formula & space group & theory & remark & lowest optical phonon at the zone centre (negative if imaginary) [cm⁻¹] \\
\hline
Sc$_{3}$NiAl$_{3}$Si$_{2}$ & P-62m & DFT (PBEsol) & - & 171.1 \\
Ag$_{3}$GaAl$_{2}$ & Pmmn & DFT (PBEsol) & - & 58.73 \\
AgCuHgSiS$_{4}$ & I-4 & PET-MAD-S 1.6 (machine-learned potential) & - & 31.39 \\
MoIr$_{5}$Al$_{4}$ & P4/mmm & PET-MAD-S 1.6 (machine-learned potential) & - & 61.41 \\
Co$_{2}$Cu$_{3}$Al$_{2}$ & R3m & DFT (PBEsol) & - & 65.22 \\
ordered Hf$_{0.6}$Ti$_{0.4}$C & Immm & DFT (PBEsol) & - & 133.3 \\
ScSeS & P-1 & DFT (PBEsol) & - & 85.70 \\
Fe$_{3}$Ni$_{8}$ & C2/m & SevenNet-0 (machine-learned potential) & - & 84.86 \\
Y$_{5}$InTe$_{4}$ & I4/m & PET-OMAD-S (machine-learned potential) & - & 51.43 \\
Ta$_{2}$AuAl & I4/mmm & DFT (PBEsol) & - & 99.14 \\
In5N2As2Sb & Cm & PET-MAD-S 1.6 (machine-learned potential) & - & 41.84 \\
LaV6Sn6 & P6/mmm & DFT (PBEsol) & - & 68.73 \\
ScPoBr & Pmmn & PET-MAD-S 1.6+D3(BJ) (machine-learned potential) & - & 41.98 \\
Sc$_{4}$GeS$_{3}$ & I4/mmm & SevenNet-0 (machine-learned potential) & - & 76.95 \\
Rh2CoCu2Al5 & Amm2 & r2SCAN meta-GGA & doubtful & 39.83 \\
Ag$_{2}$Zn$_{3}$Ga$_{2}$ & C2/m & PET-OMat-S (machine-learned potential) & doubtful: it relaxed to a cell whose proportions differ from the given one's by over 8% & 67.67 \\